| Compound | Space group | Theory | Result |
|---|---|---|---|
| CsAgP2O6 | P21/c | r²SCAN | 5p orbital population per Cs atom (occupied states) 6.0; centroid of the occupied Cs 5p PDOS (E_VBM = 0) -6.80 eV; 4d orbital population per Ag atom (occupied states) 9.9; centroid of the occupied Ag 4d PDOS (E_VBM = 0) -1.07 eV; 3p orbital population per P atom (occupied states) 1.1; centroid of the occupied P 3p PDOS (E_VBM = 0) -6.57 eV |
| monoclinic BaMo2H8 | Cm | r²SCAN | 5p orbital population per Ba atom (occupied states) 6.0; mean energy of the filled barium 5p states measured from the Fermi level -14.06 eV; 4d orbital population per Mo atom (occupied states) 5.3; mean energy of the filled molybdenum 4d states measured from the Fermi level -3.51 eV; 1s orbital population per H atom (occupied states) 1.2; mean energy of the filled hydrogen 1s states measured from the Fermi level -5.43 eV |
| 12R-Rb2LiFeF6 | R-3m | r2SCAN+U | 4p orbital population per Rb atom (occupied states) 6.0; centroid of the occupied Rb 4p PDOS (E_VBM = 0) -7.44 eV; 3d orbital population per Fe atom (occupied states) 5.5; centroid of the occupied Fe 3d PDOS (E_VBM = 0) -5.15 eV; 2p orbital population per F atom (occupied states) 5.8; centroid of the occupied F 2p PDOS (E_VBM = 0) -2.11 eV |
| trigonal RbV2AsO8 | P-3 | r²SCAN | 4p orbital population per As atom (occupied states) 1.1; centroid of the occupied As 4p PDOS (E_VBM = 0) -5.61 eV; 2p orbital population per O atom (occupied states) 4.8; centroid of the occupied O 2p PDOS (E_VBM = 0) -2.09 eV |
| Ba2AgPuO6 | C2/m | r2SCAN+U | 5f orbital population per Pu atom (occupied states) 4.8; centroid of the occupied Pu 5f PDOS (E_VBM = 0) -2.54 eV; 2p orbital population per O atom (occupied states) 4.8; centroid of the occupied O 2p PDOS (E_VBM = 0) -2.84 eV |
| tetragonal ZrPd6Al | P4/mmm | r²SCAN | 4d orbital population per Zr atom (occupied states) 2.8; mean energy of the filled zirconium 4d states measured from the Fermi level -3.03 eV; 4d orbital population per Pd atom (occupied states) 9.3; mean energy of the filled palladium 4d states measured from the Fermi level -2.94 eV; 3p orbital population per Al atom (occupied states) 1.9; mean energy of the filled aluminum 3p states measured from the Fermi level -3.99 eV |
| monoclinic KTlGe2O6 | C2/c | r²SCAN | 4s orbital population per Ge atom (occupied states) 0.5; centroid of the occupied Ge 4s PDOS (E_VBM = 0) -6.97 eV; 4p orbital population per Ge atom (occupied states) 1.0; centroid of the occupied Ge 4p PDOS (E_VBM = 0) -3.79 eV; 2p orbital population per O atom (occupied states) 5.0; centroid of the occupied O 2p PDOS (E_VBM = 0) -2.04 eV |
| orthorhombic Sr3Ga2SnSi | Imm2 | r²SCAN | 5p orbital population per Sn atom (occupied states) 3.6; mean energy of the filled tin 5p states measured from the Fermi level -2.01 eV; 3p orbital population per Si atom (occupied states) 3.6; mean energy of the filled silicon 3p states measured from the Fermi level -2.06 eV |